Simulation summary

Formula & Symmetry & Case & Method & Remark & Result & measured \\
\hline
HgC$_{4}$N$_{2}$H$_{4}$Br$_{2}$ & C2/m, #12 & neutral Br monovacancy, 26 atoms/cell & DSH & doubtful & calculated largest energy gap near the Fermi level 2.259 eV & - \\
(110) Al$_{5}$PdRh$_{4}$ surface & P4/mmm, #123 & 8.3 Å thick layer & r2SCAN & - & calculated energy gap 0.0 eV & - \\
In2Ga4PAs5 & Cm & neutral As vacancy (site 2 of 5), 36-atom cell & HSE06 & doubtful & cell spin magnetic moment 0.000 Bohr magnetons; largest local spin magnetic moment μ$_{spin}$ 0.000 Bohr magnetons & - \\
CaCuSn & P31m, #157 & - & r2SCAN & - & mean density of states in a window of roughly ±0.4 eV centred on E$_{F}$ 0.434 states/eV per atom & - \\
(100) TaTi$_{3}$ surface & Imm2, #44 & 8.4 Å thick layer & HSE06 & - & mean density of states in a window of roughly ±0.2 eV centred on E$_{F}$ 0.724 states/eV per atom & - \\
Zn2SiO4 & I-42d & Se substituting for Si, 1 in 6 & PBEsol & - & calculated largest energy gap near the Fermi level 1.604 eV; calculated energy gap between occupied and unoccupied states 1.604 eV & undoped Zn2SiO4 (willemite, R-3): band gap = 5.4 eV \\
(001) NbSi$_{4}$Ti surface & C2/m, #12 & 14.3 Å thick layer & r2SCAN+D3(BJ) & - & mean density of states in a window of roughly ±0.2 eV centred on E$_{F}$ 0.427 states/eV per atom & - \\
(010) Nb$_{6}$Ti$_{2}$Zr surface & C2/m, #12 & 6.9 Å thick layer & AM05 & doubtful: it includes the strain energy of another functional's geometry & specific surface energy 2.2 J/m2 & - \\